First-principles data

compound, space group, theory, result
CaAs2O6, P-31m, DFT (PBEsol), lowest zone-center optical phonon frequency (negative if imaginary) 188.7 1/cm; mean phonon thermal conductivity κ_ph at a temperature of 300 K 15.09 W/m-K; lattice thermal conductivity perpendicular to the c axis at 300 K 19.35 W/m-K; c-axis κ_lat at 300 K 6.574 W/m-K; orientation-averaged phonon thermal conductivity at 300 K for isotopically pure material 15.22 W/m-K
HfAsN, "P4/nmm, No. 129", DFT (PBEsol), lowest zone-center optical phonon frequency (negative if imaginary) -158.6 1/cm
Co4Pt, Immm, PET-OMat-S (machine-learned potential), lowest zone-center optical phonon frequency (negative if imaginary) 94.35 1/cm
SrHfF6, "Fm-3m, No. 225", SevenNet-l3i5 (machine-learned potential), lowest zone-center optical phonon frequency (negative if imaginary) -46.45 1/cm